Within DFT (r2SCAN), Ga2Ir3Ti [Cmmm] is found to have a ρλ product along the least favorable axis of 158 ×10⁻¹⁶ Ω m² and a spin polarization of the current of 53 %.
Within DFT (r2SCAN), Hf6Ti2Zr [P6/mmm] is found to have a closest Hf–Hf contact distance of 2.84 Å, a closest Ti–Ti contact distance of 2.84 Å and a shortest Hf–Zr distance of 3.08 Å.
CoF6Sn [R-3] was studied in r²SCAN+U, where its mean Bader atomic volume of cobalt equals 9.1 Å^3, its mean Bader atomic volume of tin equals 9.2 Å^3 and its mean Bader atomic volume of fluorine equals 14.8 Å^3.
SSn3Ti5 [P63/mcm] was studied in DFT (r2SCAN), where its avg. Bader charge (Ti) equals 1.16 e, its avg. Bader charge (Sn) equals -1.45 e and its avg. Bader charge (S) equals -1.44 e.
C10H16N4O8P2 [P-1] was studied in r²SCAN+rVV10, where its 2p-projected electron count per C site in the occupied bands equals 2.6, its C 2p-band center vs. VBM (occupied states) equals -5.59 eV, its 1s-projected electron count per H site in the occupied bands equals 0.5, its H 1s-band center vs. VBM (occupied states) equals -7.51 eV, its 3p-projected electron count per P site in the occupied bands equals 1.1 and its P 3p-band center vs. VBM (occupied states) equals -6.51 eV.
CoCu2S8Sn3 [R-3m] was studied in DFT (r2SCAN), where its cell volume per atom equals 19 Å^3/atom.
CsF10In3 [Pmma] was studied in DFT (r2SCAN), where its compression modulus equals 48 GPa.
CsCuO8S2 [P-1] was studied in DFT (r2SCAN), where its avg. Bader charge (Cs) equals 0.93 e, its avg. Bader charge (Cu) equals 1.40 e, its avg. Bader charge (S) equals 4.05 e and its avg. Bader charge (O) equals -1.31 e.